Simulation summary

transition-state theory on ωB97M-V//r²SCAN+rVV10 gives the reaction [C2H3O2]* + TiCl4 → Cl* + [C2H3O2]TiCl3 at a full inhibitor layer of acetic acid (bound by AcOH + OH* → C2H3O2* + H2O; 3.4 per nm²) on amorphous SiO2 surface with an OH density of 4.1 nm⁻² (lateral cell area 1.45 nm², under 10 Pa of gas) (remark: not checked against measurements; an unconfirmed saddle; one patch of a glass that a learned potential made; the separated products may be too high; the slab has a lower form; with estimated vibrations) a base-10 logarithm of the per-site net rate in s⁻¹ at 150 °C, assuming no competing reactions of -6.3, a base-10 logarithm of the per-site net rate in s⁻¹ at 250 °C, assuming no competing reactions of -5.2 and a base-10 logarithm of the per-site net rate in s⁻¹ at 350 °C, assuming no competing reactions of -4.4.